First-principles data

Task: estimate the transition-state theory on rev-vdW-DF2//r2SCAN+rVV10 result for H2 adsorbed on a full inhibitor layer of butanoic acid (bound by nPrCOOH + OH* → C4H7O2* + H2O; 0.7 per nm²) on methyl-functionalized amorphous SiO₂ (model of SiOCH) with 2.8 Si-CH₃/nm² and 1.4 OH/nm² (A = 1.45 nm² per cell) (remark: r2SCAN+rVV10 missed its lab check on layers' densities and losses; one patch of a glass that a learned potential made; the slab may have a lower form).
Answer: Arrhenius activation energy of molecular desorption at 250 °C 0.02 eV, decadic logarithm of the molecular desorption rate constant in s⁻¹ at 150 °C 11.9, decadic logarithm of the molecular desorption rate constant in s⁻¹ at 250 °C 12.0, decadic logarithm of the molecular desorption rate constant in s⁻¹ at 350 °C 12.0 and decadic logarithm of the molecular desorption rate constant in s⁻¹ at 450 °C 12.0